DFT results

Formula & Symmetry & Case & Theory & Remark & Formation energy [eV] \\
\hline
KAgZrF6 & #149 & point defect H_i⁰, 27-atom cell, from the pure elements & r²SCAN+rVV10 & doubtful: it includes the strain energy of another functional's geometry & 1.14 \\
Ba3Mn2WO9 & P-3m1 & neutral Mn vacancy, 30-atom cell, from the pure elements & r2SCAN meta-GGA & doubtful & 4.82 \\
Pd5CuSn2 & Pbam & neutral Pd vacancy (site 1 of 3), 32-atom cell, from the pure elements & DFT-LDA & doubtful: it includes the strain energy of another functional's geometry & 1.55 \\
CaPtGe & #157 & point defect Pt_i⁰, 27-atom cell, from the pure elements & optB88-vdW & doubtful: it includes the strain energy of another functional's geometry & 1.82 \\
Sc3Hf4Zr4 & P-1 & neutral Sc vacancy (next to 5 Hf, 2 Sc and 5 Zr), 44-atom cell, from the pure elements & DFT (PBEsol) & - & 2.07 \\
Pt2S2SeTe & #8 & point defect S_Pt⁰ (next to 3 S, 1 Se and 2 Te), 36-atom cell, from the pure elements & vdW-DF2 & doubtful: it includes the strain energy of another functional's geometry & 1.45 \\
ordered CoGa0.25Al0.75 & #47 & point defect V_Al⁰ (site 1 of 2), 32-atom cell, from the pure elements & DFT-LDA & doubtful: it includes the strain energy of another functional's geometry & 3.53 \\
Mo2V2S5Te3 & P3m1 & neutral V-on-Mo antisite (next to 6 Te), 36-atom cell, from the pure elements & HSE06 hybrid DFT & doubtful: it includes the strain energy of another functional's geometry & -0.07 \\
LuBiO4 & #15 & point defect V_Lu⁰, 24-atom cell, from the pure elements & MACE-MPA-0 (machine-learned potential) & - & 13.76 \\
Nb4Ru5Ir & #2 & point defect V_Nb⁰ (9-fold site), 30-atom cell, from the pure elements & HSE06 hybrid DFT & doubtful: it includes the strain energy of another functional's geometry & 3.90 \\
Pt7Ni5 & #10 & point defect V_Pt⁰ (next to 7 Ni and 5 Pt), 24-atom cell, Pt-rich & r2SCAN meta-GGA & - & 1.47 \\
Au3CuSn4 & #164 & point defect V_Au⁰ (site 4 of 4), 48-atom cell, from the pure elements & r2SCAN meta-GGA & - & 0.44 \\